Computed values

When an ordered monolayer of the phosphonic acid C7H9O3P (R-PO(OH)2 → RPO3H* + H*, R = benzyl, H* on a surface anion) on clean AlN(101̄0) surface (4.32 molecules/nm², 2 per cell) is calculated with rev-vdW-DF2 (remark: this kind of calculation missed its lab check; such tilts were far too large; protons moved, so the layer isn't quite the equation's product; the molecules pull a cation off the surface, and may etch it), the tail tilt ⟨θ⟩ from the surface normal is 29.5 deg.
We ran rev-vdW-DF2 on an ordered monolayer of the thiol C12H10S (R-SH → RS* + H*, R = biphenyl-4-yl, H* on a surface anion) on clean rutile TiO₂ (110) surface (3.49 molecules/nm², 2 per cell) (remark: this kind of calculation missed its lab check; sensitive to the slab's thickness; such tilts were far too large) and found that its tail tilt ⟨θ⟩ from the surface normal is 42.5 deg.